Simulation summary

wurtzite AlN, W(Al) center, charge -1, spin 2, about Cs symmetry, nucleus: N with 3 Al at 1.84 to 1.85 Å and 1 W at 2.03 Å, 2.03 Å from the atom with the most spin by HSE06 hybrid DFT (remark: sensitive to the k-mesh) → isotropic ¹⁴N hyperfine coupling a 0.05 MHz, axial ¹⁴N hyperfine coupling b (A∥ = a + 2b) -1.16 MHz, quadrupole coupling eQVzz/h of ¹⁴N 0.66 MHz, field-gradient asymmetry η 0.81, net spin on the atom (in its Voronoi cell) 0.166 electrons, net p spin on the atom (in its PAW sphere) 0.043 electrons
hexagonal BN, Be(B)-Si(B) pair, at the measured lattice, charge -1, spin 1/2, about C1 symmetry, nucleus: N with 2 B at 1.41 to 1.44 Å and 1 Si at 1.70 Å, 1.7 Å from the atom with the most spin by PBEsol on HSE06 geometries (remark: this charge is never the stable one) → isotropic ¹⁴N hyperfine coupling a 18.1 MHz, axial ¹⁴N hyperfine coupling b (A∥ = a + 2b) 2.70 MHz, quadrupole coupling eQVzz/h of ¹⁴N -0.92 MHz, net spin on the atom (in its Voronoi cell) 0.055 electrons
wurtzite GaN [P6_3mc], Li(Ga)-P(N) pair, charge -1, spin 1/2, about C3v symmetry, nucleus: N with 3 Ga at 1.89 to 1.90 Å and 1 Li at 1.96 Å, 3.1 Å from the atom with the most spin, mean of 3 alike by HSE06 hybrid DFT → isotropic ¹⁴N hyperfine coupling a 12.1 MHz, axial ¹⁴N hyperfine coupling b (A∥ = a + 2b) 4.34 MHz, quadrupole coupling eQVzz/h of ¹⁴N -1.83 MHz, field-gradient asymmetry η 0.23, net spin on the atom (in its Voronoi cell) 0.084 electrons, net s spin on the atom (in its PAW sphere) 0.005 electrons